Simulation summary

With r2SCAN meta-GGA, we obtain for a Ga atom (bonded to 4 O; 3.09 Å from the defect) at interstitial H (charge -1; as H on metal; nearest metals Zn at 1.7 Å, In at 1.9 Å, Ga at 3.1 Å, Ga at 3.4 Å and Zn at 3.4 Å) in low-density amorphous InGaZnO4 (5.53 g/cm³) (remark: not checked against measurements; a learned potential made the glass; usually not the lowest form at this charge; without the cell's charged background, about 0.2 eV higher per unit of positive charge; with the core hole its sign may differ) an initial-state gallium 1s core-electron binding energy minus its mean value in the film without defects of -0.08 eV and a Ga 1s binding energy shift in the initial-state approximation, relative to the same atom without the defect of 0.01 eV.
With r2SCAN meta-GGA, we obtain for a Ga atom (bonded to 4 O; 3.29 Å from the defect) at an O vacancy holding one H (charge -1; as H on metal; the missing O was bonded to 1 Ga and 3 Zn; nearest metals Ga at 1.5 Å, Zn at 1.7 Å, Zn at 1.8 Å, Zn at 2.0 Å and Ga at 3.3 Å) in amorphous Ga-Zn oxide (Ga:Zn = 1:1) (remark: not checked against measurements; a learned potential made the glass; metals trap two of the electrons, and in HSE06 such forms are almost never as stable as charge +1; without the cell's charged background, about 0.2 eV higher per unit of positive charge; with the core hole its sign may differ) an initial-state gallium 1s core-electron binding energy minus its mean value in the film without defects of -0.11 eV and a Ga 1s binding energy shift in the initial-state approximation, relative to the same atom without the defect of 0.20 eV.
With r2SCAN meta-GGA, we obtain for a Ga atom (bonded to 5 O; 2.66 Å from the defect) at interstitial H (charge -1; as a hydroxyl; nearest metals Ga at 2.2 Å, Ga at 2.7 Å, Ga at 3.0 Å, Ga at 3.2 Å and Ga at 3.3 Å) in amorphous Ga2O3 (remark: not checked against measurements; a learned potential made the glass; metals trap two of the electrons, and in HSE06 such forms are almost never as stable as charge +1; includes a lasting rearrangement of the glass; without the cell's charged background, about 0.2 eV higher per unit of positive charge; with the core hole its sign may differ) an initial-state gallium 1s core-electron binding energy minus its mean value in the film without defects of -0.06 eV and a Ga 1s binding energy shift in the initial-state approximation, relative to the same atom without the defect of 0.17 eV.
With r2SCAN meta-GGA, we obtain for a Ga atom (bonded to 4 O; 3.96 Å from the defect) at interstitial H (charge -1; as H on metal; nearest metals In at 1.9 Å, In at 2.1 Å, In at 3.0 Å, Zn at 3.3 Å and Ga at 3.6 Å) in amorphous In-Ga-Zn oxide (In:Ga:Zn = 4:2:3) (remark: not checked against measurements; a learned potential made the glass; usually not the lowest form at this charge; without the cell's charged background, about 0.2 eV higher per unit of positive charge; with the core hole its sign may differ) an initial-state gallium 1s core-electron binding energy minus its mean value in the film without defects of 0.29 eV and a Ga 1s binding energy shift in the initial-state approximation, relative to the same atom without the defect of -0.06 eV.
Calculations on a Ga atom (bonded to 5 O; 2.75 Å from the defect) at interstitial H (charge +1; as a hydroxyl; nearest metals Ga at 2.4 Å, Zn at 2.5 Å, Zn at 2.5 Å, Ga at 2.7 Å and Ga at 2.8 Å) in amorphous gallium zinc oxide with an atomic Ga:Zn ratio of 2:1 with r2SCAN meta-GGA (remark: not checked against measurements; a learned potential made the glass; without the cell's charged background, about 0.2 eV higher per unit of positive charge; with the core hole its sign may differ) yield an initial-state gallium 1s core-electron binding energy minus its mean value in the film without defects of 0.07 eV and a Ga 1s binding energy shift in the initial-state approximation, relative to the same atom without the defect of 0.12 eV.
With r2SCAN meta-GGA, we obtain for a Ga atom (bonded to 4 O; 2.93 Å from the defect) at an O vacancy holding two H (charge 0; as two H on metals; the missing O was bonded to 1 In and 2 Ga; nearest metals Ga at 2.1 Å, Ga at 2.4 Å, In at 2.5 Å, Ga at 2.9 Å and Ga at 3.3 Å) in amorphous multicomponent oxide with In, Ga and Zn cations in a mole ratio of 1:4:1 (remark: not checked against measurements; a learned potential made the glass; with the core hole its sign may differ) an initial-state gallium 1s core-electron binding energy minus its mean value in the film without defects of -0.06 eV and a Ga 1s binding energy shift in the initial-state approximation, relative to the same atom without the defect of -0.05 eV.
Calculations on a Ga atom (with a share of the trapped electrons; neighbours O at 1.86, 1.88 and 1.93 Å; nearest metal Ga at 2.45 Å; 1.53 Å from the defect) at an O vacancy (charge 0; the missing O was bonded to 3 Ga; nearest metals Ga at 1.5 Å, Ga at 1.9 Å, Ga at 2.5 Å, Ga at 3.1 Å and Ga at 3.5 Å) in amorphous gallium zinc oxide with an atomic Ga:Zn ratio of 5:1 with r2SCAN meta-GGA (remark: not checked against measurements; a learned potential made the glass; with the core hole its sign may differ) yield an initial-state gallium 1s core-electron binding energy minus its mean value in the film without defects of -0.19 eV and a Ga 1s binding energy shift in the initial-state approximation, relative to the same atom without the defect of -0.16 eV.
With r2SCAN meta-GGA, we obtain for a Ga atom (bonded to 4 O; 2.73 Å from the defect) at interstitial H (charge -1; as a hydroxyl; nearest metals Ga at 2.3 Å, Zn at 2.6 Å, Ga at 2.7 Å, Zn at 2.9 Å and Zn at 3.3 Å) in amorphous multicomponent oxide with In, Ga and Zn cations in a mole ratio of 1:3:2 (remark: not checked against measurements; a learned potential made the glass; metals trap two of the electrons, and in HSE06 such forms are almost never as stable as charge +1; without the cell's charged background, about 0.2 eV higher per unit of positive charge; with the core hole its sign may differ) an initial-state gallium 1s core-electron binding energy minus its mean value in the film without defects of 0.05 eV and a Ga 1s binding energy shift in the initial-state approximation, relative to the same atom without the defect of 0.11 eV.
Calculations on a Ga atom (neighbours O at 1.81, 1.84 and 1.92 Å; H at 1.60 Å; nearest metal Ga at 2.93 Å; 1.6 Å from the defect) at an O vacancy holding two H (charge 0; as two H on metals; the missing O was bonded to 1 In and 2 Ga; nearest metals Ga at 1.8 Å, In at 2.1 Å, Ga at 2.9 Å, Ga at 3.0 Å and Ga at 3.3 Å) in amorphous In-Ga oxide (In:Ga = 1:1) with r2SCAN meta-GGA (remark: not checked against measurements; a learned potential made the glass; includes a lasting rearrangement of the glass; with the core hole its sign may differ) yield an initial-state gallium 1s core-electron binding energy minus its mean value in the film without defects of -0.07 eV and a Ga 1s binding energy shift in the initial-state approximation, relative to the same atom without the defect of 0.20 eV.
With r2SCAN meta-GGA, we obtain for a Ga atom (neighbours O at 1.82, 1.83, 1.89 and 1.89 Å; nearest metal Zn at 2.89 Å) in amorphous multicomponent oxide with In, Ga and Zn cations in a mole ratio of 1:3:6 (defect-free, quenched sample 1) (remark: not checked against measurements; a learned potential made the glass) an initial-state gallium 1s core-electron binding energy minus its mean value in the film without defects of -0.01 eV.
With r2SCAN meta-GGA, we obtain for a Ga atom (bonded to 5 O; 3.49 Å from the defect) at an O vacancy holding one H (charge -1; as H on metal; the missing O was bonded to 2 In and 1 Zn; nearest metals In at 1.6 Å, In at 2.1 Å, In at 2.2 Å, Zn at 2.6 Å and Zn at 3.1 Å) in amorphous multicomponent oxide with In, Ga and Zn cations in a mole ratio of 3:1:1 (remark: not checked against measurements; a learned potential made the glass; it may ionize in a larger cell; metals trap two of the electrons, and in HSE06 such forms are almost never as stable as charge +1; without the cell's charged background, about 0.2 eV higher per unit of positive charge; with the core hole its sign may differ) an initial-state gallium 1s core-electron binding energy minus its mean value in the film without defects of 0.06 eV and a Ga 1s binding energy shift in the initial-state approximation, relative to the same atom without the defect of 0.04 eV.
Calculations on a Ga atom (bonded to 4 O; 3.94 Å from the defect) at an O vacancy holding one H (charge +1; as H on metal; the missing O was bonded to 3 In and 1 Ga; nearest metals In at 2.0 Å, Ga at 2.0 Å, In at 2.7 Å, In at 3.3 Å and Ga at 3.6 Å) in amorphous In-Ga-Zn oxide (In:Ga:Zn = 2:1:1) with r2SCAN meta-GGA (remark: not checked against measurements; a learned potential made the glass; without the cell's charged background, about 0.2 eV higher per unit of positive charge; with the core hole its sign may differ) yield an initial-state gallium 1s core-electron binding energy minus its mean value in the film without defects of -0.21 eV and a Ga 1s binding energy shift in the initial-state approximation, relative to the same atom without the defect of -0.12 eV.
Calculations on a Ga atom (bonded to 4 O; 3.17 Å from the defect) at an O vacancy holding one H (charge +1; as H on metal; the missing O was bonded to 1 In and 3 Ga; nearest metals Ga at 2.1 Å, Ga at 2.1 Å, In at 2.2 Å, Ga at 2.4 Å and Ga at 3.2 Å) in amorphous indium gallium oxide with an atomic In:Ga ratio of 1:2 with r2SCAN meta-GGA (remark: not checked against measurements; a learned potential made the glass; without the cell's charged background, about 0.2 eV higher per unit of positive charge; with the core hole its sign may differ) yield an initial-state gallium 1s core-electron binding energy minus its mean value in the film without defects of 0.61 eV and a Ga 1s binding energy shift in the initial-state approximation, relative to the same atom without the defect of 0.17 eV.